Calculated properties

r2SCAN+D3(BJ) run on Sn3Se2S4 (space group Cm) finished: atomic volume = 24.1 Å3/atom
r²SCAN run on SrZn3Ga9 (space group P-1), neutral Ga vacancy (12-fold site), 26-atom cell (remark: doubtful: a label or description may not fit the structure that was computed) finished: average displacement of first-nearest-neighbor atoms away from the defect site = -0.286 Å, max. displacement of host atoms = 2.718 Å
rev-vdW-DF2 run on YB6 (space group Pm-3m), point defect K_{Y}, site fraction 1/4 finished: density of states within about 0.4 eV of the Fermi energy = 0.088 states/eV per atom
r²SCAN run on AgSbS2 (space group Pnma) finished: conduction-band effective mass = 0.36 m_0
vdW-DF3-opt2 run on InNa4Br5, (100) thin film, approximately 14 Å thick, {310} in cubic notation, with silver replacing the outermost sodium finished: electron affinity χ = 3.68 eV
r²SCAN run on (010) TiZrSiGe surface (space group Pm), d_slab = 9.2 Å finished: density of states within about 0.2 eV of the Fermi energy = 0.336 states/eV per atom
PBEsol run on (001) Ga2Rh4Mg5 surface (space group P-1), d_slab = 7.5 Å finished: E_vac − EF = 3.99 eV
r2SCAN+SOC run on SrYPt2P2 (space group P-3m1), (11-20) surface, 6.1 Å film finished: computed E_gap = 0.00 eV
PBEsol run on (100) RuSr2KO5 surface (space group Immm), d_slab = 7.7 Å (remark: not the ground state) finished: ionization energy = 2.81 eV
HSE06 run on (010) ZrKSe2F surface (space group P2_1/m), d_slab = 7.7 Å finished: surface formation energy = 0.41 J/m2
PET-OMat-S (machine-learned potential) run on ilmenite-type TiMgO3, point defect Rh_{Ti}, site fraction 1/8 finished: energy of substitution = 7.66 eV
r2SCAN+D3(BJ) run on (100) Hf5C4N surface (space group C2/m), d_slab = 18.7 Å (remark: doubtful: it includes the strain energy of another functional's geometry) finished: surface formation energy = 4.59 J/m2
PBEsol run on Ru2MoHf3 (space group P4/mmm) finished: atomic volume = 16.9 Å3/atom
BEEF-vdW run on TaHfB4 (space group P6/mmm), point defect Zr_{Hf}, site fraction 1/4 finished: energy of substitution = -0.02 eV
LDA run on PtAl5 (space group I4/mcm) finished: density of states within about 0.4 eV of the Fermi energy = 0.235 states/eV per atom
PBEsol run on (110) LaCaS2 surface (space group P4/mmm), d_slab = 14.3 Å finished: E_vac − EF = 2.22 eV
r²SCAN run on AlGa6P2As5 (space group Cm), point defect Si_{P} (next to 1 Al and 3 Ga), site fraction 1/6 finished: energy of substitution = 2.00 eV
r²SCAN run on GaZn2Rh (space group P6_3/mmc) finished: ΔEf = -0.37 eV per atom
MVS run on NiMnF6 (space group R-3), point defect Mg_{Mn}, site fraction 1/4 finished: computed largest eigenvalue gap in the neighborhood of the Fermi level = 1.135 eV, computed energy gap between occupied and unoccupied states = 0.000 eV
PBEsol run on (001) Ni2Zr5 surface (space group C2/c), d_slab = 9.3 Å finished: density of states within about 0.2 eV of the Fermi energy = 1.154 states/eV per atom
PBEsol run on Mg3Si2, (100) film, about 8 Å thick, with Zn for the outermost Mg finished: density of states within about 0.2 eV of the Fermi energy = 0.324 states/eV per atom
PBEsol run on ZrMoCN (space group P3), Sn substituting for Zr (3-fold site), 1 in 9 finished: density of states within about 0.4 eV of the Fermi energy = 0.418 states/eV per atom
r²SCAN run on BiInMg (space group F-43m), point defect Bi_{i}^{0}, 24-site supercell finished: computed energy gap between occupied and unoccupied states = 0.000 eV
HSE06 run on (100) VCdO3 surface (space group Pnma), d_slab = 14.3 Å finished: ionization energy = 5.13 eV
r2SCAN+D4 run on NaH3N2C2O3 (space group P2_1/m), point defect As_{O} (site 1 of 3), site fraction 1/12 finished: energy of substitution = 4.04 eV
r²SCAN run on RuMg2H6 (space group Fm-3m), point defect Mg_{Ru}^{0}, 72-site supercell finished: computed largest eigenvalue gap in the neighborhood of the Fermi level = 2.996 eV, computed energy gap between occupied and unoccupied states = 2.996 eV
HSE06 run on FrGaS2 (space group C2/c), (100) surface, 10.3 Å film finished: ionization energy = 5.64 eV
r²SCAN run on MgCd3Zn2Se6 (space group Cm), As substituting for Se (site 4 of 6), 1 in 18 finished: computed largest eigenvalue gap in the neighborhood of the Fermi level = 1.020 eV, computed energy gap between occupied and unoccupied states = 0.000 eV
PBEsol run on PdCaBN (space group P4/nmm) finished: incompressibility = 133 GPa
SevenNet-l3i5 (machine-learned potential) run on FeY8Sb3Te2Se2 (space group C2/m) finished: Hill shear modulus = 24.13 GPa, Young's modulus E in the Hill approximation = 63.08 GPa, maximum zone-centre phonon frequency ω_max of the modelled cell = 173.4 cm-1, mixing enthalpy with respect to R-3m Y8FeSb3Te4 and R-3m Y8FeSb3Se4 = -14.76 meV per atom, Hill-averaged Poisson ratio = 0.307, longitudinal wave velocity of the polycrystalline aggregate = 3.906 km/s
r²SCAN run on La6SnGe (space group P4/mmm) finished: density of states within about 0.4 eV of the Fermi energy = 1.131 states/eV per atom
LDA run on LaVN2 (space group P3121), (10-10) surface, 11.2 Å film finished: density of states within about 0.2 eV of the Fermi energy = 0.888 states/eV per atom, largest atomic spin magnetic moment = 0.000 Bohr magnetons